compound, space group, system, method, remark, result
hexagonal Pd₆Ag₂Ge (palladium silver germanide), P-62m, "neutral germanium-on-silver antisite, pure-element reservoirs, 27-atom supercell", r²SCAN+D3(BJ)-ATM, -, formation enthalpy -1.3 eV
tetragonal Cd₃SnSe₄ (cadmium tin selenide), I-42m, "(1 0 0) slab, thickness t = 9.4 Å", GGA-PBEsol, -, workfunction 5.0 eV
tetragonal Mg₅Zn₃O₈ (magnesium zinc oxide), I4/mmm, "magnesium-site aluminum (site 2 of 2), substitution level 1/10", HSE06 hybrid DFT, -, calculated largest Eg near the Fermi energy 3.198 eV; calculated electronic gap between occupied and empty levels 0.000 eV
trigonal Mg₃Cu₂Zn₂P₄ (magnesium copper zinc phosphide), P-3m1, -, GGA-PBEsol, -, electronic DOS in a window of about ±0.4 eV centered on the Fermi energy 0.077 states/eV per atom
Ti2InN, R-3m, -, r2SCAN meta-GGA, -, cell volume per atom 14 Å³ per atom
tetragonal Nb₅Te₄ (niobium telluride), I4/m, -, r2SCAN meta-GGA, -, electronic DOS in a window of about ±0.4 eV centered on the Fermi energy 0.590 states/eV per atom
tetragonal LiCaAs (lithium calcium arsenide), P4/nmm, "(1 0 0) slab, thickness t = 10.5 Å", HSE06 hybrid DFT, -, surface energy per unit area 0.9 J m⁻²
trigonal TaNi₂P₂ (tantalum nickel phosphide), P-3m1, -, r2SCAN meta-GGA, -, electronic DOS in a window of about ±0.2 eV centered on the Fermi energy 0.515 states/eV per atom
(1 1 0)-oriented tetragonal intermetallic Fe₂CoPtNi₂ surface, P4mm, thickness t = 3.6 Å, PBEsol+DMFT, -, maximum dynamically screened moment of a d shell in the paramagnetic state 2.739 μ_B; largest equal-time local magnetic moment of any d shell 2.888 μ_B
Ba₂AuSb (barium gold antimonide), -, "slab cut parallel to the (110) plane, around 12 Å in thickness, indices relative to the ordered structure's axes, outermost Sb exchanged for Bi", GGA-PBEsol, -, mean nearest-neighbour distance 3.355 Å; thickness between the outermost atoms 8.746 Å; minimum distance d_min from a substitution site to any atom in the rest of the slab 3.518 Å
monoclinic GeSb₂Te₄, C2/m, -, r²SCAN+rVV10, -, cell volume per atom 31 Å³ per atom
rhombohedral CaZrO₃ (calcium zirconium oxide), R-3, -, MGGAC, -, calculated largest Eg near the Fermi energy 5.616 eV; calculated electronic gap between occupied and empty levels 5.616 eV
tetragonal IrInO₄ (iridium indium oxide), I4₁md, -, r2SCAN meta-GGA, -, formation energy per atom -1.2 eV atom⁻¹
YNi4Ga2Al, R-3m, "(11-20) surface, 6.0 Å film", HSE06 hybrid DFT, -, electronic DOS in a window of about ±0.2 eV centered on the Fermi energy 0.433 states/eV per atom
tetragonal intermetallic NiIn₅, I4/mcm, "indium-site lead (10-fold site), substitution level 1/20", GGA-PBEsol, doubtful, electronic DOS in a window of about ±0.4 eV centered on the Fermi energy 0.342 states/eV per atom
SrCaSi4, I-4m2, "(100) surface, 10.8 Å film", GGA-PBEsol, doubtful, electronic DOS in a window of about ±0.2 eV centered on the Fermi energy 0.375 states/eV per atom
orthorhombic VCr₂AlB₄ (vanadium chromium aluminum boride), Pmmm, "vanadium-site tungsten, substitution level 1/4", PET-OMAD-S (machine-learned potential), -, substitutional energy 1.6 eV
pyrite-type MgO₂, -, "magnesium-site zirconium, substitution level 1/8", PET-OMat-S (machine-learned potential), -, substitutional energy -2.3 eV
(0 0 1)-oriented monoclinic CuBa₂P₂O₈ surface, C2/m, thickness t = 13.2 Å, GGA-PBEsol, not the ground state, ionization energy 5.0 eV
hexagonal ScSe (scandium selenide), P6₃/mmc, -, SG4, -, electronic DOS in a window of about ±0.4 eV centered on the Fermi energy 0.462 states/eV per atom
(1 1 0)-oriented tetragonal intermetallic Mg₄Au₅Al surface, P4/mmm, thickness t = 9.2 Å, DFT-LDA, -, electronic DOS in a window of about ±0.2 eV centered on the Fermi energy 0.317 states/eV per atom
trigonal TlHgInCl₆ (thallium mercury indium chloride), P312, "neutral interstitial lithium, 27-atom supercell", r2SCAN meta-GGA, "doubtful: the moment doesn't fit the electron count, so bands are partly filled on this k-mesh", total magnetic moment per cell 0.751 μ_B; largest local spin magnetic moment μ_spin 0.106 μ_B
Ru2Co3Ni5, P3m1, "Pt substituting for Ni (site 4 of 5), 20% Pt", GGA-PBEsol, -, electronic DOS in a window of about ±0.4 eV centered on the Fermi energy 1.269 states/eV per atom; spin polarisation of the electronic states near the Fermi level -36.69 %; total magnetic moment per cell 7.069 μ_B; largest local spin magnetic moment μ_spin 1.823 μ_B
monoclinic Ti₁₀CuSb₅ (titanium copper antimonide), C2, "neutral titanium-site vacancy (15-fold site), pure-element reservoirs, 32-atom supercell", DFT-LDA, doubtful: it includes the strain energy of another functional's geometry, formation enthalpy 2.0 eV
(1 0 0)-oriented monoclinic Hf₈C₂N₃ surface, C2/m, thickness t = 10.5 Å, r²SCAN+SOC, -, calculated bandgap 0.0 eV
tetragonal Cu₂Sr₂SSeF₂, P4mm, "neutral fluorine-site vacancy, 32-atom supercell", r2SCAN meta-GGA, -, total magnetic moment per cell 1 μ_B; largest local spin magnetic moment μ_spin 0.035 μ_B
fischesserite (AuAg₃Se₂), -, "gold-site mercury, substitution level 1/4", r2SCAN meta-GGA, -, "cell parameter a 10.04 Å; doped-site bond distance d_avg, averaged over the 2 nearest neighbours 2.821 Å; per-atom volume change ΔV/V0 0.101 %"
rhombohedral Ba₂PdGe (barium palladium germanide), R3m, "(11-20) slab, thickness t = 9.0 Å", WC, -, workfunction 1.9 eV
monoclinic Hf₃TaSe₈ (hafnium tantalum selenide), P2/m, "2D sheet, 2L", HSE06+D3(BJ), -, calculated bandgap 0.0 eV
triclinic MgBi₄O₈ (magnesium bismuth oxide), P1, "bismuth-site selenium (site 3 of 4), substitution level 1/8", DFT-LDA, doubtful: it includes the strain energy of another functional's geometry, substitutional energy 0.7 eV
Cu4In4Se5S3, Imm2, -, PET-MAD-S 1.6 (machine-learned potential), -, GH 22.41 GPa; E_Hill 60.05 GPa; highest Γ-point phonon frequency of the simulation cell 293.6 cm-1; energy relative to the composition-weighted average of CuInS₂ and CuInSe₂ in their P-4m2 forms 6.651 meV/atom; isotropic Poisson ratio (VRH) 0.340; polycrystalline longitudinal elastic wave velocity vl 4.144 km/s
tetragonal ZrTiSi (zirconium titanium silicide), P4/nmm, "(1 0 0) slab, thickness t = 5.6 Å", r2SCAN meta-GGA, -, surface energy per unit area 2.3 J m⁻²